{"compound": "an O vacancy near the interface of amorphous Al2O3 on amorphous InGaZnO4", "system": "5.1 Å into the amorphous InGaZnO4 from interface 1, at a site bonded to 2 Ga + 2 Zn", "method": "HISS", "remark": "one site in one model; shallow levels aren't counted; includes a wider rearrangement of the stack; a lower structure may be missing", "charge state stable throughout the band gap of amorphous InGaZnO₄ [e]": 2}
{"compound": "gaseous Fe(NO)2", "system": "name: dinitrosyliron", "method": "B2GP-PLYP-D3(BJ)//ωB97X-D3(BJ)", "remark": "not checked against measurements; not a one-electron transition, so may not be a spectrum's first strong band", "IE_v [eV]": 9.08}
{"compound": "RuOF adsorbed on Ru(0001) precovered with 5.9 I per nm²", "system": "1.02 nm² cell", "method": "RPBE//rev-vdW-DF2", "remark": "the same calculation in rev-vdW-DF2 missed its lab check on clean surfaces", "E_ad (negative = bound) [eV]": -2.69, "shift in adsorption energy vs. the clean surface (positive if weaker) [eV]": 1.24}
{"compound": "gas-phase ion-pair formation e⁻ + 1,4-C6H4(NH2)2 → C6H6N⁺ (SMILES Nc1cc[c]cc1) + NH2⁻ + e⁻", "system": "parent molecule: 1,4-diaminobenzene", "method": "ωB97M-V//ωB97X-D3(BJ)", "remark": "not checked against measurements", "minimum energy thermochemically required for the reaction at 0 K [eV]": 11.33}
{"compound": "CH₃CCHCCH₃* → CH₃CCHCCH₂* + H* on Al/Sc-terminated Al₃Sc(111)", "method": "RPBE//rev-vdW-DF2", "activation barrier relative to the adsorbed reactant [eV]": 1.03}
{"compound": "w-GaN with 18.8% Ti and 6.25% compensating vacancies on the cation sublattice", "system": "zero external stress, random alloy modelled by one Ga₃₆Ti₉N₄₈ SQS", "method": "HSE06 hybrid DFT", "remark": "not checked against measurements", "thickness coupling coefficient kt² [%]": 3.1}
{"compound": "gas-phase ion-pair formation e⁻ + ReO3(OMe) → ReO3⁻ + OCH3⁺ (rearranged) + e⁻", "method": "PBE0-D3(BJ)//ωB97X-D3(BJ)", "remark": "not checked against measurements", "minimum energy thermochemically required for the reaction at 0 K [eV]": 8.09}
{"compound": "cleavage of the Si–N bond of the silicon nitride cluster model Si(OH)₃-NHSi(OH)₃ by H₃PO₄ in aqueous solution", "system": "microsolvated by 3 extra waters, 1 mol/L etchant, associative route", "method": "LC-ωPBE-D3(BJ)/SMD//B3LYP-D4", "remark": "this method missed its lab check", "G_rel of the reactant complex (RC) at 25 °C, with the infinitely separated reactants set to zero [kJ mol⁻¹]": 17.8, "activation free energy from the separated reactants to the first transition state (Si–O bond formation) at 25 °C [kJ mol⁻¹]": 37.1, "ΔG_IM relative to the sum of the isolated reactants (adduct intermediate, T = 25 °C) [kJ mol⁻¹]": 11.8, "G_rel(TS2) at 25 °C (Si–N bond rupture, isolated reactants = 0) [kJ mol⁻¹]": 32.5, "Gibbs free energy of the product complex relative to the separated reactants at 25 °C [kJ mol⁻¹]": -50.7}
{"compound": "cubic Mo₃Al", "space_group": "Pm3̄n", "system": "F interstitial, in equilibrium with HF and H₂ at 1 bar each, compound phases excluded", "method": "RPBE on rescaled r2SCAN geometries", "remark": "not checked against measurements", "base-10 logarithm of the solid solubility of fluorine at 100 °C in atoms per matrix atom": -62.0, "base-10 logarithm of the solid solubility of fluorine at 400 °C in atoms per matrix atom": -36.3, "base-10 logarithm of the solid solubility of fluorine at 800 °C in atoms per matrix atom": -24.3}
{"compound": "cubic InP", "space_group": "F4̄3m", "system": "stretched along [100], otherwise unconstrained", "method": "r2SCAN meta-GGA", "transverse strain ε_⊥ orthogonal to [010] and the load under an applied tensile strain of 30% [%]": -6.5, "transverse strain ε_⊥ orthogonal to [010] and the load under an applied tensile strain of 32.5% [%]": -7.0, "transverse strain ε_⊥ orthogonal to [010] and the load under an applied tensile strain of 35% [%]": -7.6, "transverse strain ε_⊥ orthogonal to [010] and the load under an applied tensile strain of 37.5% [%]": -8.4, "transverse strain ε_⊥ orthogonal to [010] and the load under an applied tensile strain of 40% [%]": -9.8}
{"compound": "gas-phase dissociative electron attachment e⁻ + CrO2Me2 → CrO2Me⁻ + CH3", "method": "ωB97M-V//ωB97X-D3(BJ)", "remark": "not checked against measurements; unsure, as CCSD(T) disagrees; the double hybrid and the other functionals disagree", "minimum energy thermochemically required for the reaction at 0 K [eV]": -0.72}
{"compound": "AlCl₂I on Al/Rh-terminated RhAl(110)", "method": "optB88-vdW//rev-vdW-DF2", "remark": "the same calculation in rev-vdW-DF2 missed its lab check on binding energies; a pose with a barely broken bond is lower; some starts fell apart, so it may be short-lived", "Gibbs free energy change on adsorption (harmonic) at 200 °C and 10 Pa [eV]": -1.06, "Gibbs free energy change on adsorption (harmonic) at 300 °C and 10 Pa [eV]": -0.80, "Gibbs free energy change on adsorption (harmonic) at 400 °C and 10 Pa [eV]": -0.55}